Formula; System; Theory; Mean lattice thermal conductivity in grains of 20 nm at 300 K by the Boltzmann equation in a learned potential, with one element's mass changed [W/(m K)]
zircon ScVO4; temperature: 300, grain: 20, mass of: Sc, mass: 88.9; Boltzmann equation in PET-MAD, on a structure that the potential relaxed and DFT didn't, with Sc's mass set to 88.9; 2.53
kesterite Ag2ZnSiSe4; temperature: 300, grain: 20, mass of: Si, mass: 74.0; Boltzmann equation in PET-MAD, on a structure that the potential relaxed and DFT didn't, with Si's mass set to 74; 0.43